Simulation summary

- Sr5Ca3Ni4 (P1, #1): vdW-DF2 (remark: doubtful: it includes the strain energy of another functional's geometry) formation energy per atom -0.21 eV/atom
- TaMoSe4 (Pm, #6): r²SCAN+D3(BJ)-ATM+SOC (remark: doubtful: it includes the strain energy of another functional's geometry) formation energy per atom -0.83 eV/atom
- tetragonal Na3SbS4: DFT (LDA) (remark: doubtful: it includes the strain energy of another functional's geometry) formation energy per atom -0.82 eV/atom
- Ti4GaGeN2 (P-6m2, #187): DFT-HSE06 (remark: doubtful: it includes the strain energy of another functional's geometry) formation energy per atom -1.29 eV/atom
- BaSnS3 (C2/m, #12): DFT-r2SCAN formation energy per atom -1.30 eV/atom
- SrCaAu2Zn2 (P-3m1, #164): r²SCAN+SOC (remark: doubtful: it includes the strain energy of another functional's geometry) formation energy per atom -0.65 eV/atom
- Zr2NiZn3 (P63/mmc, #194): DFT-r2SCAN formation energy per atom -0.35 eV/atom
- AgP2F12 (P-1, #2), atomically thin sheet, 1-layer slab: vdW-DF-cx formation energy per atom -2.20 eV/atom
- HfZr2Cr2N5 (C2/m, #12): DFT-HSE06 (remark: doubtful: it includes the strain energy of another functional's geometry) formation energy per atom -1.31 eV/atom
- Al2Si2S3O3 (P1, #1): BEEF-vdW formation energy per atom -1.67 eV/atom
- Fe5Pt3Pd2 (P4/mmm, #123): DFT-r2SCAN formation energy per atom -0.25 eV/atom
- AgAlSTe (Cc, #9): DFT-HSE06 formation energy per atom -0.67 eV/atom